First-principles data

GGA-PBEsol gives Au₅CuSn₆ [P-3m1] a wavenumber of the lowest-lying optical phonon at the Brillouin zone centre (negative if imaginary) of 29.66 1/cm.